Simulation summary

formula, system, functional, ionization potential [eV]
diamond (carbon), "(111) surface plane, 10.3 Å film, hydrogen-capped", LDA, 3.86